OH-terminated α-cristobalite SiO2(101) with 4.9 single Si-OH groups per nm², band of the symmetric C-H stretch of CH3 bonded to N (2 modes per cell) at the reacting site before the step O-Hf(C5H5)(NMe2)(OH)* + H2O → O-Hf(C5H5)(OH)2* + HNMe2 (earlier: HfCp(NMe2)3 binds at O-H and loses NMe2 as HNMe2, then H2O replaces the grafted group's NMe2 with OH, releasing HNMe2), cell area 1.6 nm² by rev-vdW-DF2 → bond length averaged over the stretching bonds 1.109 Å
Mn at the Σ7 (0001) twist grain boundary in hcp Ru, substituting for Ru, 2.26 solute atoms per nm² by PBEsol → magnetic moment of the Mn solute 2.58 μ_B
O3 adsorbed on Rh(211) with an O precoverage of 7.5 nm⁻², surface cell area 1.07 nm² by rev-vdW-DF2 (remark: a stray imaginary mode, so a lower structure may lie near; an adsorbed state may be short-lived; it may split as it lands) → nearest surface Rh distance from adsorbate O 2.02 Å, maximum O–O bond distance in the adsorbate 1.47 Å
gallium zinc oxide (amorphous, 1 Ga per 1 Zn), Ga atom (bonded to 4 O; 3.75 Å from the defect) at an O vacancy holding one H (charge -1; as H on metal; the missing O was bonded to 2 Ga and 1 Zn; nearest metals Zn at 1.7 Å, Ga at 1.7 Å, Ga at 2.1 Å, Zn at 3.4 Å and Ga at 3.5 Å) by LAK on r2SCAN geometries (remark: such values missed their lab check; a learned potential made the glass; metals trap two of the electrons; the sign means little, as η is near 1) → NQCC C_Q for Ga-71 21.2 MHz
the transition state of the gas-phase protolysis RuCl4 + N2H4 → Ru(NH2NH)Cl3 + HCl, triplet path by ωB97X-D3(BJ) → absolute frequency of the imaginary mode 522 cm⁻¹, Hirshfeld group charge Q of the atoms originating from the first reactant -0.29 e, net unpaired spin population on the atoms from the first reactant 1.96
Si-substituted AlAs (F-43m, 3.12% Si occupancy on the Al site, 6.8×10²⁰ cm⁻³), neutral dopants arranged periodically, fixed undoped r2SCAN cell, without spin-orbit interaction by HSE06 on r2SCAN geometries (remark: not checked against measurements) → height of the Fermi level above the conduction band bottom 0.308 eV
reaction Co(Me-amd)2(g) + 2 SiH2I2(g) → CoSi2(s) + 2 C2H2(g) + 4 HCN(g) + 7 H2(g) + 2 I2(g), Me-amd: N,N'-dimethylacetamidinate by rev-vdW-DF2 (remark: this method missed its lab check, putting depositions too far uphill) → ΔE_elec of reaction 12.12 eV, reaction free energy ΔG(T = 200 °C, p_i = 1 bar for each gas) 3.01 eV, reaction free energy ΔG(T = 300 °C, p_i = 1 bar for each gas) 1.45 eV, reaction free energy ΔG(T = 400 °C, p_i = 1 bar for each gas) -0.12 eV
amorphous 2:3:1 indium-gallium-zinc oxide, mean spectrum of 8 random O atoms, quenched sample no. 7, free of defects, convolved with a 1 eV broadening function, energies calibrated on the observed peak of ZnO by LAK with a full core hole on r2SCAN geometries (remark: not checked against measurements; a learned potential made the glass) → O K-edge σ_abs at peak 1 of 2 0.96 Mb, O K-edge absorption cross section at the 2nd of 2 peaks 0.87 Mb
anatase TiO2 [I41/amd], Pt migration by the interstitial mechanism, path: the lowest for long-range travel, charge +2 by r2SCAN (remark: not checked against measurements) → minimum eigenvalue of ΔP_ij = P_ij(saddle) − ⟨P_ij(ground state)⟩, averaged over orientations, P being the elastic dipole tensor (positive for expansion) -2.1 eV, intermediate principal value of the saddle-point elastic dipole tensor relative to the orientation-averaged ground state (positive = expansive) 4.8 eV, ΔP_max, largest principal elastic dipole of the transition state after subtracting the orientation-averaged ground-state dipole (positive for dilatation of the crystal) 11.1 eV
amorphous 5:1:6 indium-gallium-zinc oxide, O atom (of a hydroxyl; neighbours Zn at 1.98 Å (which has 4 O), Zn at 2.00 Å (4 O), In at 2.20 Å (5 O); H at 1.007 Å; 1.01 Å from the defect) at interstitial H (charge +1; as a hydroxyl; nearest metals Zn at 2.4 Å, Zn at 2.4 Å, In at 2.6 Å, Ga at 2.7 Å and In at 2.9 Å), 1 eV smearing, energy calibration from the experimental ZnO peak position by LAK with a full core hole on r2SCAN geometries (remark: not checked against measurements; a learned potential made the glass) → peak photoabsorption cross section in the single-peaked O K-edge spectrum 1.59 Mb
amorphous 3:2:1 indium-gallium-zinc oxide, H atom (of a hydroxyl; nearest O at 0.969 and 2.05 Å; its O has Zn at 2.03 Å (which has 4 O), In at 2.23 Å (5 O), In at 2.24 Å (6 O)) at interstitial H (charge +1; as a hydroxyl; nearest metals Zn at 2.3 Å, In at 2.4 Å, In at 2.6 Å, In at 2.7 Å and In at 3.5 Å) by r2SCAN (remark: such values missed their lab check, which had only other elements; a learned potential made the glass) → ²H quadrupole coupling C_Q (eQV_zz/h) 0.284 MHz, η (EFG) 0.02
layered hexagonal (held flat) AlN with Be on 4.17% of the cation sites and Ge on 4.17% of the cation sites, stress-free, one quasi-random Al44Be2Ge2N48 cell by HSE06 on r2SCAN+rVV10 geometries (remark: this method missed its lab check) → computed E_gap (counting any defect levels) 4.2 eV